{"formula": "InGaZnO4 (amorphous, low density, 5.24 g/cm³)", "case": "Zn atom (bonded to 4 O; 2.74 Å from the defect) at interstitial H (charge +1; as a hydroxyl; nearest metals In at 2.6 Å, Zn at 2.7 Å, Zn at 2.7 Å, Zn at 2.7 Å and Ga at 3.3 Å)", "xc": "r2SCAN", "remark": "such values missed their lab check; a learned potential made the glass", "nuclear quadrupole coupling constant C_Q of ⁶⁷Zn [MHz]": 29.9, "EFG asymmetry parameter η": 0.39}